## dissociative electron capture by Sc(NH2)3 in the gas phase giving Sc(NH2)2 + NH2⁻
ωB97M-V//ωB97X-D3(BJ) results
remark: not checked against measurements
0 K thermochemical threshold energy: 3.72 eV

## gas-phase ion-pair formation e⁻ + Ta(NMe2)3 → Ta(NMe2)2⁺ + NMe2⁻ + e⁻
ωB97M-V//ωB97X-D3(BJ) results
remark: not checked against measurements; a ground state's spin is unsure; spin-contaminated
0 K thermochemical threshold energy: 8.98 eV

## the gas-phase dissociative electron attachment e⁻ + Rh(C2H4)(CO) → Rh(CO)⁻ + C2H4
PBE0-D3(BJ)//ωB97X-D3(BJ) results
remark: not checked against measurements
0 K thermochemical threshold energy: 0.30 eV

## gas-phase DEA reaction CCl2BrI + e⁻ → CCl2Br + I⁻
PBE0-D3(BJ)//ωB97X-D3(BJ) results
remark: not checked against measurements
0 K thermochemical threshold energy: -1.44 eV

## gas-phase dissociative ionization e⁻ + La(iPrCp)2 → La(iPrCp)⁺ (rearranged) + iPrCp + 2 e⁻
B2GP-PLYP-D3(BJ)//ωB97X-D3(BJ) results
remark: not checked against measurements
0 K thermochemical threshold energy: 9.02 eV

## gas-phase ion-pair formation e⁻ + Si(nPr)F3 → Si(nPr)F2⁺ + F⁻ + e⁻
ωB97M-V//ωB97X-D3(BJ) results
remark: not checked against measurements
0 K thermochemical threshold energy: 10.75 eV

## gas-phase DEA reaction SiF3(OH) + e⁻ → SiF2(OH) + F⁻
B2GP-PLYP-D3(BJ)//ωB97X-D3(BJ) results
remark: not checked against measurements
0 K thermochemical threshold energy: 3.61 eV

## gas-phase dissociative electron attachment e⁻ + PhPO3H2 → C6H6O3P⁻ (SMILES [O]P(=O)(O)c1ccccc1) + H, parent molecule: phenylphosphonic acid
ωB97M-V//ωB97X-D3(BJ) results
remark: not checked against measurements
0 K thermochemical threshold energy: 0.62 eV

## the gas-phase dissociative ionization e⁻ + Hf(NMe2) → Hf⁺ + NMe2 + 2 e⁻
r2SCAN-D4//ωB97X-D3(BJ) results
remark: not checked against measurements; an atom's spin-orbit lowering may be too small
0 K thermochemical threshold energy: 10.39 eV

## gas-phase DEA reaction PtBr3 + e⁻ → PtBr2 + Br⁻
PBE0-D3(BJ)//ωB97X-D3(BJ) results
remark: not checked against measurements
0 K thermochemical threshold energy: -1.63 eV

## gas-phase dissociative ionization e⁻ + GaMe(vinyl) → GaMe + C2H3⁺ + 2 e⁻
B2GP-PLYP-D3(BJ)//ωB97X-D3(BJ) results
remark: not checked against measurements
0 K thermochemical threshold energy: 10.37 eV

## gas-phase ion-pair formation e⁻ + Ru(EtCp)Me(CO)2 → Ru(EtCp)(CO)2⁺ (rearranged) + CH3⁻ + e⁻
r2SCAN-D4//ωB97X-D3(BJ) results
remark: not checked against measurements
0 K thermochemical threshold energy: 9.07 eV

## gas-phase ion-pair formation e⁻ + Ti(C5Me5)(OMe)2 → Ti(OMe)2⁺ + C5Me5⁻ + e⁻
B2GP-PLYP-D3(BJ)//ωB97X-D3(BJ) results
remark: not checked against measurements
0 K thermochemical threshold energy: 9.05 eV

## gas-phase dissociative electron attachment e⁻ + Ta(SiMe3)F4 → TaF4 + SiMe3⁻
r2SCAN-D4//ωB97X-D3(BJ) results
remark: not checked against measurements
0 K thermochemical threshold energy: 1.73 eV

## appearance of O⁺ from gaseous RuOCl4 under electron impact (co-products: RuCl4 + 2 e⁻)
B2GP-PLYP-D3(BJ)//ωB97X-D3(BJ) results
remark: not checked against measurements; a ground state's spin is unsure
0 K thermochemical threshold energy: 17.49 eV

## gas-phase dissociative ionization e⁻ + Ru(MeCp)(NH2) → Ru(MeCp) + NH2⁺ + 2 e⁻
PBE0-D3(BJ)//ωB97X-D3(BJ) results
remark: not checked against measurements
0 K thermochemical threshold energy: 15.02 eV